Crystal, Symmetry, Case, Method, Remark, Result
Cu2NbNi2Pt, "Imm2, #44", -, DFT-r2SCAN, -, "density of states N(E) averaged over approximately EF ± 0.4 eV 0.575 states/eV per atom; E_mix (ref. NbPtCu4 and NbPtNi4, both F-43m) 1.932 meV atom⁻¹"
F6NiSr2, "P-3m1, #164", -, LDA+U, -, atomic volume 11.9 Å^3/atom
Cr3Si-type Nb3Rh, -, "Ta substituting for Nb, 1 in 24", DFT-r2SCAN, -, substitution energy E_sub -0.07 eV
V2MoO6, P42/mnm, "(100) surface, 7.0 Å film", DFT-HSE06, doubtful, net magnetization 0.30 Bohr magnetons per atom
I6In2KY, "R3, #146", "Br substituting for I (2-fold site), 1 in 18", DFT-HSE06, -, calculated maximum bandgap in the neighbourhood of the Fermi energy 3.365 eV; calculated occupied-unoccupied gap 3.365 eV
Mg5Zr4, "I4/mmm, #139", -, HSEsol, -, density of states N(E) averaged over approximately EF ± 0.4 eV 0.547 states/eV per atom
NZr3, "R-3c, #167", -, DFT-HSE06, -, calculated E_gap 0.00 eV
AuCa2Pd, -, "(110) film, about 10 Å thick, with Mg for the outermost Ca", DFT-r2SCAN, doubtful, density of states N(E) averaged over approximately EF ± 0.2 eV 0.388 states/eV per atom
Sr6SeTe5, C2/m, "(010) surface, 20.8 Å film", DFT-HSE06, -, ionization potential (IP) 4.69 eV
pyrite-type palladium pernitride, -, "Pt substituting for Pd, 1 in 16", DFT-HSE06, -, calculated maximum bandgap in the neighbourhood of the Fermi energy 0.766 eV; calculated occupied-unoccupied gap 0.766 eV
Al2CaRh2, "P4/nmm, #129", "(100) facet, 6.4 Å film", TASK, -, E_vac − EF 3.61 eV
NiAu4Cu2, I4/mmm, "neutral Au-on-Ni antisite, 28-atom cell", vdW-DF-cx, -, density of states N(E) averaged over approximately EF ± 0.4 eV 0.420 states/eV per atom
Cd3Hg2S4Se, "I-4m2, #119", -, Stillinger-Weber (force field), -, atomic volume 25.5 Å^3/atom
O6TiZr2, "P42/mnm, #136", "(100) facet, 9.5 Å film", DFT-r2SCAN, -, conduction band minimum below the vacuum level 4.45 eV
BaO8Ta5, "P4/m, #83", "neutral Ta vacancy (4-fold site), 28-atom cell, from the pure elements", DFT-PBEsol, -, ΔEf 3.88 eV
NbNi2, Fd-3m, -, PBEsol+DMFT, -, largest screened d-shell local moment in the paramagnetic phase 0.302 μB; max. instantaneous d moment 1.782 μB
CsLiTlBi, R3m, "neutral Tl vacancy, 32-atom cell, from the pure elements", SG4, doubtful: it includes the strain energy of another functional's geometry, ΔEf 0.77 eV
Hf2STe3, P-3m1, -, rev-vdW-DF2, -, atomic volume 28.8 Å^3/atom
CoGaMnRu, "F-43m, #216", "Al substituting for Ga, 1 in 8", DFT-PBEsol, -, substitution energy E_sub -0.49 eV
AsAuSr, "P-6m2, #187", "neutral Au antisite on the As site, 24-atom cell, from the pure elements", DFT-r2SCAN, -, ΔEf 1.12 eV
AgAuS, "P21/m, #11", "neutral Au vacancy, 36-atom cell, from the pure elements", r²SCAN+D3(BJ), doubtful: it includes the strain energy of another functional's geometry, ΔEf 0.99 eV
CoPdPt2, "R-3m, #166", "(11-20) facet, 8.1 Å film", DFT-PBEsol, -, avg. NN distance rNN 2.551 Å; slab thickness between the outermost nuclei 6.827 Å; shortest interatomic distance d_min 2.397 Å
AlGa3S2Se2, "P3m1, #156", "neutral Ga antisite on the Se site (site 1 of 2), 32-atom cell", DFT-PBEsol, "doubtful: the moment doesn't fit the electron count, so bands are partly filled on this k-mesh", total spin magnetic moment of the cell 0.556 μB; highest spin magnetic moment among all atomic sites 0.075 μB
AgAlO2, I-42d, "neutral O interstitial, 32-atom cell, from the pure elements", DFT-HSE06, doubtful: it includes the strain energy of another functional's geometry, ΔEf 2.65 eV